Calculated properties

According to RPBE//r2SCAN+rVV10, the removal of one surface atom as SiBr(g) on 7.5 Br/nm² adsorbed on the initially bare 4H-SiC (11-20) surface (A = 1.07 nm² per surface cell) (remark: not checked against measurements; an upper bound) has a minimum removal energy over the sites sampled, any ligands coming from the surface of 1.95 eV.
At the rev-vdW-DF2//r2SCAN+rVV10 level, the removal of one surface atom as GeF2(g) on Ge(100)-(2×1), with one H on each dimer atom, after adsorbing 1.6 HF per nm² (1.28 nm² cell) (remark: not checked against measurements; a rebuilt layer, which a real surface needn't reach; an upper bound) shows a minimum removal energy over the sites sampled, any ligands coming from the surface of 1.81 eV.
According to HSE06//r2SCAN+rVV10, the removal of one surface atom as SiF4(g) on F-adsorbed Si(100) (θ = 13.5 F/nm², clean starting surface: p(2×2), buckled dimers) (A = 1.18 nm² per surface cell) (remark: not checked against measurements; a rebuilt layer, which a real surface needn't reach; an upper bound) has a minimum removal energy over the sites sampled, any ligands coming from the surface of 1.23 eV.
At the r2SCAN+rVV10 level, the removal of one surface atom as CH2(g) on diamond(111), with one H on each top C atom, after adsorbing 13.7 H per nm² (0.88 nm² cell) (remark: not checked against measurements; a rebuilt layer, which a real surface needn't reach; an upper bound) shows a minimum removal energy over the sites sampled, any ligands coming from the surface of 6.48 eV.
At the RPBE//r2SCAN+rVV10 level, the removal of one surface atom as H2O(g) on siloxane-bridged α-quartz SiO2(0001) with 4.9 HF/nm² adsorbed on the bare surface (A = 1.44 nm² per surface cell) (remark: not checked against measurements; a rebuilt layer, which a real surface needn't reach; an upper bound) shows a minimum removal energy over the sites sampled, any ligands coming from the surface of 0.93 eV.